Formula  Case  Theory  Remark  Layer-averaged bond length for cation layer 7 (layer 1 at the face with the higher vacuum level) [Å]  Layer-averaged bond length for cation layer 8 (layer 1 at the face with the higher vacuum level) [Å]  Layer-averaged bond length for cation layer 9 (layer 1 at the face with the higher vacuum level) [Å]  Layer-averaged bond length for cation layer 10 (layer 1 at the face with the higher vacuum level) [Å]
free-standing (001)-cut membrane of rutile-structured TiO2 (P42/mnm) comprising 10 cationic layers  2×2 supercell, 8 HF adsorbed on each surface per 84 Å² cell  r2SCAN+rVV10  not checked against measurements; sensitive to the arrangement of H  1.952  1.950  1.937  1.898